Calculated properties

With DFT-HSE06, we obtain for the (100) surface plane of Tl2HgSnTe4 (space group I-42m) (8.4 Å thick film) a surface energy σ of 0.11 J/m².

Calculations on the (11-20) surface plane of HfCu2 (space group P6/mmm) (10.6 Å thick film) with HSE03 (remark: doubtful: it includes the strain energy of another functional's geometry) yield a surface energy σ of 1.96 J/m².

Calculations on the (111) surface plane of Fr2TaCl6 (space group Fm-3m) (18.0 Å thick film) with BLYP (remark: doubtful: it includes the strain energy of another functional's geometry) yield a surface energy σ of 0.01 J/m².

Calculations on the (100) surface plane of BaPdCuSb2 (space group P4/nmm) (4.7 Å thick film) with DFT-r2SCAN yield a surface energy σ of 0.63 J/m².

Calculations on the (100) surface plane of Fe3Ni2 (space group Pmna) (4.0 Å thick film) with DFT-PBEsol yield a surface energy σ of 2.45 J/m².

Calculations on the (110) surface plane of BaCa (space group P4/nmm) (9.9 Å thick film) with r²SCAN+SOC (remark: doubtful: it includes the strain energy of another functional's geometry) yield a surface energy σ of 0.40 J/m².

With DFT-r2SCAN, we obtain for the (010) surface plane of Cd5SSe2Te2 (space group Cm) (4.4 Å thick film) a surface energy σ of 0.27 J/m².

With DFT-HSE06, we obtain for the (11-20) surface plane of Sc2ZrO (space group P63/mmc) (6.3 Å thick film) (remark: doubtful: it includes the strain energy of another functional's geometry) a surface energy σ of 1.37 J/m².